- Pb3STe2 [I4/mmm], -2.4% [001] uniaxial strain: DFT-PBE strain energy Es 7.065 meV per atom, uniaxial tensile stress (negative in compression) -2.996 GPa
- GeSc2Te4 [F222]: PBE0 computed band gap 1.4 eV
- ordered Ba0.5Sr0.5HfO3 [P4/mmm]: DFT (LDA) (remark: doubtful: it includes the strain energy of another functional's geometry) E_f -3.8 eV per atom
- ZnSnO2 [P4mm]: HSE06@PBE computed min. direct gap 2.487 eV
- δ-WN [P-6m2], ε_biax = -2.25% in the (0001) plane: DFT (r2SCAN) N(E) within ~0.2 eV of EF 0.489 states/eV per atom, mean carrier speed at the Fermi energy 7.504 10⁵ m/s, strain energy Es 20.99 meV per atom, half-trace of the in-plane stress tensor (compression negative) -16.13 GPa
- HT-clinoenstatite MgSiO3: DFT-PBE mh* (harmonic average over directions) 3.582 mₑ
- KAsO3 [Fd-3m]: DFT-PBE a-axis length 10.08 Å, ρ_calc 4.201 g/cm³, mean nearest-neighbour (NN) spacing 2.041 Å, shortest As nearest-neighbour distance 1.915 Å, longest As–X distance (X = first-shell neighbor) 1.915 Å
- Co3PdB2 [Fmm2], +3% [001] uniaxial strain: DFT-PBEsol a-axis length 4.262 Å, lattice parameter b 7.122 Å, lattice parameter c 7.321 Å, ρ_calc 9.110 g/cm³, mean nearest-neighbour (NN) spacing 2.146 Å, shortest Co nearest-neighbour distance 2.137 Å
- BAlN2 [P-4m2]: DFT-PBEsol (remark: doubtful) mh* (harmonic average over directions) 0.716 mₑ
- Heusler LiAg2In, -1% [111] uniaxial strain: SCAN N(E) within ~0.2 eV of EF 0.266 states/eV per atom, mean carrier speed at the Fermi energy 12.97 10⁵ m/s
- Be12Ta [I4/mmm]: CHGNet 0.3.0 (machine-learned potential) volume per atom 9 Å3/atom
- CuInS2, isolated sheet: HSEsol IP 6.6 eV
- HgSnSTe [P4/mmm], at 4 GPa: DFT (r2SCAN) N(E) within ~0.2 eV of EF 0.227 states/eV per atom, mean carrier speed at the Fermi energy 8.471 10⁵ m/s
- SnGe2O6 [C2], ε_biax = +1.2% in the (001) plane: DFT (r2SCAN) (remark: doubtful) mh* (harmonic average over directions) 4.521 mₑ
- Si2CSn [Pmm2], at 2.5 GPa: DFT-PBE computed band gap 0.0 eV
- CdO, isolated sheet: MACE-MPA-0 (machine-learned potential) E_f -0.9 eV per atom
- Ti4Al2CN [P-3m1], ε_biax = +1.5% in the (0001) plane: PET-OMat-S (machine-learned potential) volume per atom 14 Å3/atom
- Sb2Te3 [R-3m], at 2 GPa: PET-MAD-S 1.6+D3(BJ) (machine-learned potential) minimum optical phonon frequency ω_min at the Γ point (imaginary modes negative) 56.24 cm⁻¹
- RbC8 [Fddd], +1.2% uniaxial strain along [010]: DFT (r2SCAN) volume per atom 13 Å3/atom
- ScCu3Se3 [R-3], at 5 GPa: DFT (r2SCAN) volume per atom 17 Å3/atom
- SiO2 [P6222], ε_biax = +2% in the (10-10) plane: DFT (r2SCAN) me* 0.52 mₑ; vs expt.: SiO2 (amorphous): electron mass 0.5 m_e (film, tunnelling effective mass, thermally grown thin oxide, Fowler-Nordheim tunnelling)
- Sc2YAlO6 [R3]: DFT-PBEsol (remark: doubtful) mh* (harmonic average over directions) 1.843 mₑ
- hexagonal YGaO3 [P63cm]: DFT (r2SCAN) bulk modulus 174 GPa
- Ga3PO7 [R3m]: DFT-PBEsol (remark: without LO-TO splitting) ω_max(Γ) 1109 cm⁻¹